DFT results

Formula & Symmetry & System & Functional & CBM depth below vacuum [eV] \\
\hline
barium hexafluoroiridate(IV) & R-3 & (14-50) face, outermost layer F (out of BaIrF2), subsurface a half layer of F, a half layer of F, BaIrF (out of BaIrF2) and 2 F, from the bulk band edges & DFT-HSE06 & 6.2 \\
monoclinic zinc tungsten oxide (1 1 0) & - & outermost layer O, subsurface O, from the bulk band edges & DFT-r2SCAN & 5.5 \\